Calculated properties

formula; case; theory; remark; result
Si(111) with one H bonded to every outermost Si atom; etch step (*Si)3SiF + HF(g) + HF(g) → (*Si)2SiF2 + *SiH + HF(g) (HF breaking the Si-Si back bond, with a second HF as the proton's relay), cell area 1.15 nm²; rev-vdW-DF2//r2SCAN+rVV10; r2SCAN+rVV10 missed its lab check on barriers; "reaction barrier with respect to the adsorbed reactant 1.81 eV; TS energy relative to separated reactants 1.16 eV; reverse barrier height referenced to the adsorbed products 1.89 eV"
amorphous SiO2 with 4.1 OH per nm²; etch step (*O)2SiF(OH) + HF(g) → (*O)2SiF2 + H2O(g) (HF replacing OH), at a site where one Si atom starts bonded to F at 1.59, O at 1.59, O at 1.61, O at 1.63 Å, 1.45 nm² cell; RPBE//r2SCAN+rVV10; "r2SCAN+rVV10 missed its lab check on barriers; one patch of a glass that a learned potential made; one site of one small amorphous model; the reference surface relaxed to a lower form; the surface is metastable, as it has a lower form"; "reaction barrier with respect to the adsorbed reactant 1.00 eV; TS energy relative to separated reactants 0.81 eV; activation energy of the reverse reaction, measured from an intermediate 0.85 eV"